| formula | space group | system | theory | result |
|---|---|---|---|---|
| CdMg2O4Zn | I-42m, #121 | - | r2SCAN | ρ 4.71 g/cc; E_compound − E_competing phases 100 meV/atom; atomisation energy per atom 4.27 eV atom⁻¹ |
| CdCsLuTe3 | Cmcm, #63 | (010) slab | r2SCAN | surface energy σ 0.2 J m-2 |
| Y27NiB53 | P-6m2 | - | r2SCAN | E_form -0.6 eV atom⁻¹ |
| GeO16Ti7 | P1, #1 | (001) slab | r2SCAN | surface energy σ 1.1 J m-2 |
| WMoO6 | Amm2 | (111) surface | r2SCAN | surface energy σ 0.6 J m-2 |
| Cu2GaHf | P6_3/mmc, #194 | (10-12) slab | r2SCAN | surface energy σ 2.0 J m-2 |
| Br3GaLa3 | Pm-3m, #221 | - | r2SCAN+rVV10 | E_form -1.6 eV atom⁻¹ |
| ordered Mg0.8Zn0.2Se | R3m, #160 | - | HSE06 | calculated band-gap energy 3.0 eV |
| AlSiTe | R-3m, #166 | - | r2SCAN | G-modulus 17 GPa; elastic modulus 41 GPa |
| Os3Re | P6_3/mmc, #194 | (10-10) slab | r2SCAN | surface energy σ 3.5 J m-2 |
| Ca2NiO6W | P2_1/c, #14 | (001) slab, on: cation | r2SCAN+U | adsorption energy for CO bound to a cationic metal or metalloid centre -0.42 eV |
| MgO5Sn2 | Cmcm, #63 | - | an optimally tuned hybrid (PBE-based) | tuned amount of Fock exchange in the short range 28.4 %; spread of the WF selected for tuning 0.91 Å² |